Calculated properties

## bare monoclinic-phase HfO2 (001) substrate, surface Hf atom (bonded to 6 O; 0.9 Å below the adsorbate-free surface's top heavy atom) beside intact adsorbed SiF4, at a coverage of 0.95/nm²
HSE06 ΔSCF on r2SCAN+rVV10 geometries results
remark: its lab check passed, but had no case like this; the surface is metastable, as it has a lower form; at best metastable, as a reacted form is lower; a bond of the surface opens; less sure for a transition metal in a compound
core-level Hf 4f7/2 binding-energy shift (relative to the substrate's own line): 0.14 eV

## reaction W((CH3)3CN)2(N(CH3)2)2(g) + 2 AlH3(N(CH3)3)(g) → W(s) + 2 AlH3(g) + 6 CH3NCH2(g) + 3 C2H6(g)
RPBE//rev-vdW-DF2 results
remark: this method missed its lab check, putting depositions too far uphill
electronic reaction energy: 5.63 eV
reaction free energy with each gas at 1 bar (200 °C): -1.33 eV
reaction free energy with each gas at 1 bar (300 °C): -2.61 eV
reaction free energy with each gas at 1 bar (400 °C): -3.88 eV

## C (carbon) (Fd-3m), substitutional Pd, spin-polarized, total moment 0 μB at charge state +2 and 1 μB at charge state +1
HSE06 results
remark: such values missed their lab check
emission width at 0 K (electron capture at charge +2): 0.23 eV
emission width at 0 K (hole capture at charge +1): 0.22 eV

## bixbyite yttrium oxide, Ca-on-Y substitution, charge -1, on the Y site with 6 O at 2.28 Å, atom: O with 3 Y at 2.21 to 2.30 Å and 1 Ca at 2.37 Å, 2.4 Å from the defect
r2SCAN results
Bader charge of O (ground state): -1.46 e
change in the Bader charge of O (from the perfect crystal): 0.01 e